Computed values

HSE06 on r2SCAN geometries gives an H atom (neighbours Ga at 1.57 Å (which has 3 O), Zn at 1.87 Å (2 O); nearest O at 2.83 and 2.83 Å; H at 2.24 Å) at an O vacancy holding two H (charge 0; as two H on metals; the missing O was bonded to 2 Ga and 1 Zn; nearest metals Zn at 1.7 Å, Ga at 2.0 Å, Ga at 2.7 Å, Zn at 2.8 Å and Zn at 3.5 Å) in amorphous InGaZnO4 of low density (5.24 g/cm³) (remark: such values missed their lab check, which had only other elements; a learned potential made the glass; includes a lasting rearrangement of the glass) a C_Q (e²qQ/h) of ²H of 0.078 MHz and an electric-field-gradient (EFG) asymmetry η of 0.25.